Calculated properties

Formula	Symmetry	Case	experimental value	Method	Remark	Result
CaCl2	Pbcn	-	CaCl2 (Pnnm): density 2.16 g/cm³ (298 K), cohesive energy 290.7 kcal/mol, or 4.202 eV per atom	r2SCAN	-	mass density 2.21 g/cm^3; energy above the lowest-energy combination of other phases -253 meV atom⁻¹; cohesive energy 4.30 eV per atom
zinc-blende ZnS	F-43m	-	-	Boltzmann transport with scattering in proportion to the density of states (r2SCAN's bands fitted to HSE06's, with spin-orbit coupling)	-	S (p-type, 10²¹ cm⁻³, 600 K, 1/τ ∝ DOS) 80 μV K⁻¹
Ge2TeSe	Pm	-	-	r2SCAN+rVV10	-	enthalpy of formation -0.10 eV per atom
Nb4Co4Si7(301) surface	I4/mmm	spin-restricted	-	r2SCAN	-	surface energy 2.42 J/m^2
MnCo7	I4/mmm	-	-	r2SCAN	-	volume 11.3 A^3/atom
Ga2Te3	Cc	-	-	r2SCAN	-	maximum thickness-extensional electromechanical coupling k_t² 0.4 %; maximum longitudinal piezoelectric coefficient d33 3.1 pC/N; e33,max 0.15 C m⁻²; largest transverse piezoelectric stress coefficient e31,f of a film clamped in plane 0.14 C m⁻²; g33,max 29.3 mV m/N; max. harvester FoM e31,f²/ε 0.2 GPa
BeSnAsP(110) surface	Cc	-	-	r2SCAN	may be polar	surface energy 0.98 J/m^2
YPd2Sn	Pnma	-	-	r2SCAN	-	magnetic moment 0.00 Bohr magnetons per atom
Sr6ScGa(BO3)6(02-21) surface	R-3	-	-	r2SCAN	-	surface energy 1.03 J/m^2
ordered Ga0.2Al0.8Sb	Imm2	-	-	r2SCAN's bands fitted to HSE06's (with spin-orbit coupling)	-	HSE06 band gap of the underlying bands, including spin–orbit coupling 1.36 eV
Ru2CuAl3	Cmmm	-	-	r2SCAN	-	bulk modulus B 190 GPa
Sr3Cu2Si3	Amm2	-	-	r2SCAN	-	shear modulus 21 GPa; Young's modulus (Y) 53 GPa
CaFe2O4-type strontium indate	-	-	-	r2SCAN	-	ion-clamped dielectric constant 4.18; lowest optic-mode frequency ω_opt,min 71 1/cm; wavenumber of the highest vibrational mode at the Brillouin zone center with TO–LO splitting 607 1/cm; dielectric factor 1/ε∞ − 1/ε0 in the Fröhlich coupling 0.164
CuAsSe2	Pnma	-	-	HSE06+D3	-	calculated minimum direct band gap 1.12 eV; mass density 5.93 g/cm^3; energy above the lowest-energy combination of other phases 12 meV atom⁻¹
Hf3ZnO	Cmcm	-	-	the Boltzmann equation for a metal (on r2SCAN's electron-phonon coupling, with PBEsol's spin-orbit correction)	-	electron mean free path λ at 300 K (r2SCAN, with any SOC correction) 3.4 nm; intrinsic (phonon-limited) resistivity ρ at 300 K 47.96 uOhm cm; electrical resistivity of a square nanowire 8 nm wide at 300 K (r2SCAN, with any SOC correction) 30.1 uOhm cm; Drude momentum relaxation time of electrons at 300 K in r2SCAN, with any spin-orbit coupling correction included 7.3 fs; r2SCAN electrical resistivity anisotropy ratio (max/min, including any SOC correction) 5.21; r2SCAN electron-phonon resistivity at 300 K in the lowest-resistivity direction, including any SOC correction 24.67 uOhm cm
Zr3ON	C2/m	-	-	phonons alone in r2SCAN, at 300 K	-	electron mean free path λ at 300 K (r2SCAN) 3.1 nm
Tm4ZrN5	I4/m	-	-	r2SCAN	4f moments left out	magnetic moment 0.00 Bohr magnetons per atom
Cr4GeSe8	F-43m	-	-	r2SCAN	the magnetic order is undecided	largest site-resolved magnetic moment 2.88 μ_B; volume magnetization μ0M 0.00 T; modulus of the electron spin polarization P(EF) 0.00 %; FM stabilisation energy against the most favourable competing order -1 meV per magnetic atom
TbScS3	Pnma	-	-	r2SCAN+rVV10	-	shear modulus 41 GPa; Young's modulus (Y) 105 GPa
Bi3SbTe6	P21/m	-	-	HSE06, with r2SCAN's spin-orbit correction	-	calculated photodiode Eg 0.60 eV
garnet-type La3Sc2Ga3O12	-	-	-	r2SCAN	-	mass density 5.67 g/cm^3; energy above the lowest-energy combination of other phases -36 meV atom⁻¹; cohesive energy 6.35 eV per atom
Zr2Se3S3	Pm	-	-	r2SCAN+rVV10	-	shear modulus 21 GPa; Young's modulus (Y) 53 GPa
Y3ZrN4	Cmmm	-	-	r2SCAN	-	magnetic moment 0.00 Bohr magnetons per atom
Co2MnAl	Fm-3m	(110) surface	-	r2SCAN	-	work function Φ 4.73 eV
CrFe14Si	Cmmm	-	-	r2SCAN	-	bulk modulus B 162 GPa
Cu2BeGeTe4	I-4	temperature: 300, mass of: Cu, mass: 200.0	-	Boltzmann equation in r2SCAN+rVV10, with Cu's mass set to 200	-	κl,avg (300 K, BTE, r2SCAN, mass of one element modified) 5.05 W/m-K; lattice thermal conductivity along the most conductive direction at 300 K (BTE, r2SCAN, atomic mass of one element changed) 5.08 W/m-K; smallest principal component of the lattice thermal conductivity tensor at 300 K from the Boltzmann transport equation with r²SCAN and a modified mass for one element 4.99 W/m-K; lattice thermal conductivity anisotropy κ_max/κ_min at 300 K with one element's mass changed (BTE, r2SCAN) 1.02; κ_lat (avg., isotopically pure, 300 K, r2SCAN-BTE, mass of one element modified) 5.10 W/m-K; mean fractional linewidth ⟨Γ/ω⟩ at T = 300 K from the phonon BTE (r2SCAN, one element assigned a different mass) 1.20 %
La2MgAl3	R-3m	-	-	r2SCAN	-	enthalpy of formation -0.45 eV per atom
CuMn3Br8	C2/m	-	-	r2SCAN+U+rVV10	-	shear modulus 12 GPa; Young's modulus (Y) 30 GPa
LaBi7Ti6O24	P1	-	-	r2SCAN with independent particles and HSE06's gap, where absorption reaches 1 per μm	by direct transitions alone, 0.46 eV above the indirect gap	photon energy at α = 1 × 10⁴ cm⁻¹ 4.29 eV
SrLa8Ir4	C2/m	-	-	the Boltzmann equation for a metal (on r2SCAN's electron-phonon coupling, with PBEsol's spin-orbit correction)	-	electron mean free path λ at 300 K (r2SCAN, with any SOC correction) 2.6 nm; resistivity due to phonon scattering at 300 K, calculated with the r2SCAN functional and any correction for spin-orbit interaction 184.55 uOhm cm; electrical resistivity of a square nanowire 8 nm wide at 300 K (r2SCAN, with any SOC correction) 196.7 uOhm cm; Drude momentum relaxation time of electrons at 300 K in r2SCAN, with any spin-orbit coupling correction included 9.8 fs; resistivity anisotropy ρ_max/ρ_min 1.99; intrinsic (phonon-limited) resistivity along the easy transport direction at 300 K 153.60 uOhm cm
Sr2PdO3	C2/c	-	-	HSE06	-	enthalpy of formation -2.13 eV per atom
Li2BaMg2Si2	R-3m	-	-	r2SCAN+rVV10	-	mass density 2.72 g/cm^3; energy above the lowest-energy combination of other phases -5 meV atom⁻¹; cohesive energy 3.05 eV per atom; electronic density of states at the Fermi level N(EF) 0.07 per eV per atom